Calculated properties

## titanium disulfide (space group P-3m1, #164), 2D sheet, layer count 3
PBE+D3(BJ) results
cleavage energy: 0.56 J/m²

## BiSbTe3 (space group P2/m, #10), 2D sheet, layer count 2
PET-OMat-S+D3(BJ) (machine-learned potential) results
cleavage energy: 0.40 J/m²

## PbSeO3 (space group P21/m), sheet, 3 layers
rVV10 results
cleavage energy: 1.02 J/m²

## alpha-germanium selenide (space group Pnma, #62), 2D sheet, layer count 2
r²SCAN+rVV10 results
remark: doubtful
cleavage energy: 0.48 J/m²

## niobium disulfide (space group P63mc, #186), 2D sheet, layer count 4
PBE+D3(BJ) results
cleavage energy: 0.60 J/m²

## MoSTe (space group P-3m1, #164), 2D sheet, 1-layer-thick film
PBE+D3(BJ) results
cleavage energy: 0.58 J/m²

## BiSbSeTe2 (space group P21/m, #11), 2D sheet, layer count 2
PBE+D3(BJ) results
cleavage energy: 0.42 J/m²

## skippenite (Bi2Se2Te) (space group R-3m, #166), 2D sheet, 1-layer-thick film
PET-OMat-S+D3(BJ) (machine-learned potential) results
cleavage energy: 0.35 J/m²

## ordered SnS1.5Se0.5 (space group C2/m, #12), 2D sheet, layer count 2
r²SCAN+D3(BJ) results
cleavage energy: 0.30 J/m²

## CdSiSeTe2 (space group R3m), sheet, 2 layers
rev-vdW-DF2 results
cleavage energy: 0.34 J/m²

## SnCuO2 (space group P4mm, #99), 2D sheet, 1-layer-thick film
PBE+D3(BJ) results
cleavage energy: 0.36 J/m²

## HfSnS2Se2 (space group Pm, #6), 2D sheet, 1-layer-thick film
LDA results
cleavage energy: 0.19 J/m²

## WSSe (space group Cm, #8), 2D sheet, layer count 2
PET-OMAD-S+D3(BJ) (machine-learned potential) results
cleavage energy: 0.92 J/m²

## NbBiCl (space group P3m1), sheet, 3 layers
rev-vdW-DF2 results
cleavage energy: 0.30 J/m²

## WMoSe4 (space group Pmma), sheet, 1 layer
r²SCAN+rVV10 results
cleavage energy: 0.36 J/m²

## SnSSe (space group C2/m, #12), 2D sheet, layer count 3
PET-MAD-S 1.6+D3(BJ) (machine-learned potential) results
cleavage energy: 0.32 J/m²